{"compound": "CsK2LiCl4", "space_group": "Cmmm", "method": "DFT (r2SCAN)", "remark": "doubtful: the cell and its end members may not have kept one structure", "mixing enthalpy with respect to Cmmm CsK₃Cl₄ and Cmmm CsLi₃Cl₄ [meV/atom]": -7.790}